Simulation summary

| formula | symmetry | method | remark | highest optical phonon frequency at Γ [cm⁻¹] |
|---|---|---|---|---|
| Zn2GeSiBiSb3 | P1 | PET-OMAD-S (machine-learned potential) | without LO-TO splitting | 319 |